Calculated properties

Q: What does DFT (PBE) give for Y5Ni5Ga [Cmcm]?
A: The formation energy from the elements is -0.49 eV atom⁻¹.

Task: estimate the PBE+D3(BJ) result for Sc2Se2Te [R3m].
Answer: formation energy from the elements -1.50 eV atom⁻¹

Q: What does DFT-LDA give for N2SiZn [P3m1]?
A: The formation energy from the elements is -0.81 eV atom⁻¹.

Task: estimate the MACE-MPA-0 (machine-learned potential) result for AlO6Sc2Y [R3].
Answer: formation energy from the elements -3.50 eV atom⁻¹

Q: What does MACE-MPA-0 (machine-learned potential) give for PdNiGe [Amm2]?
A: The formation energy from the elements is -0.40 eV atom⁻¹.

Task: estimate the vdW-DF-cx result for Al2Se2Te [R3m] (remark: doubtful: it includes the strain energy of another functional's geometry).
Answer: formation energy from the elements -0.66 eV atom⁻¹

Q: What does DFT (PBEsol) give for BaLi2Si4 [Ima2] (remark: doubtful: it includes the strain energy of another functional's geometry)?
A: The formation energy from the elements is -0.25 eV atom⁻¹.

Task: estimate the rSCAN result for H6LiPbTi [P4/nmm] (remark: doubtful: it includes the strain energy of another functional's geometry).
Answer: formation energy from the elements 0.07 eV atom⁻¹

Task: estimate the DFT (PBE) result for GaInSb2 [Cm].
Answer: formation energy from the elements -0.14 eV atom⁻¹

Q: What does PET-OMat-S (machine-learned potential) give for PtSi2Ti [Pmma] (remark: doubtful: it relaxed to a cell whose proportions differ from the given one's by over 8%)?
A: The formation energy from the elements is -0.57 eV atom⁻¹.

Task: estimate the DFT (r2SCAN) result for trirutile O6Ta2Zn (remark: doubtful: it includes the strain energy of another functional's geometry).
Answer: formation energy from the elements -2.78 eV atom⁻¹

Task: estimate the DFT (PBEsol) result for S3Sn2Te [R-3m].
Answer: formation energy from the elements -0.32 eV atom⁻¹